According to PET-MAD corrected by r2SCAN+rVV10, by classical dynamics, K<sub>2</sub>Ag<sub>3</sub>Ca<sub>3</sub>Br<sub>11</sub> [Cm, #8] (element: Ag, temperature: 600, vacancies: 0) has a log D<sub>tr</sub> (or upper bound) for Ag in the ideal lattice at T = 600 K of -5.14 log₁₀ of cm²/s, a base-10 logarithm of the silver ion conductivity (or its upper limit) in the pristine crystal at 600 K from molecular dynamics using a DFT-corrected interatomic potential of -0.81 S/cm and an Ag diffusion activation energy E<sub>a</sub> (pristine crystal, MD with a DFT-corrected MLIP) of 0.21 eV.
According to PET-MAD corrected by r2SCAN+rVV10, by classical dynamics, CsAgBr<sub>2</sub> [Cmcm, #63] (element: Ag, temperature: 600, vacancies: 0) (remark: an upper limit) has a log D<sub>tr</sub> (or upper bound) for Ag in the ideal lattice at T = 600 K of -8.44 log₁₀ of cm²/s and a base-10 logarithm of the silver ion conductivity (or its upper limit) in the pristine crystal at 600 K from molecular dynamics using a DFT-corrected interatomic potential of -4.10 S/cm.